Calculations on Y2Co3Si5 (space group No. 72) with r2SCAN yield a number of 4d electrons per yttrium atom in filled states of 2.4, a centre of gravity of the occupied Y 4d states with respect to the Fermi energy of -3.05 eV, a number of 3d electrons per cobalt atom in filled states of 8.0, a centre of gravity of the occupied Co 3d states with respect to the Fermi energy of -1.88 eV, a number of 3p electrons per silicon atom in filled states of 2.9 and a centre of gravity of the occupied Si 3p states with respect to the Fermi energy of -3.89 eV.
With r2SCAN, we obtain for Pd5CuAu6 (space group No. 65) a plasma energy ħω_p of 5.56 eV, an RMS Fermi velocity of 8.13 ×10⁵ m/s, a ρ0λ product of 14.3 ×10⁻¹⁶ Ω m², a plasma frequency along the direction where it is lowest of 5.49 eV, a ħω_p (max) of 5.64 eV and an electrical resistivity times electron mean free path (ρ·λ) for transport along the best axis of 13.6 ×10⁻¹⁶ Ω m².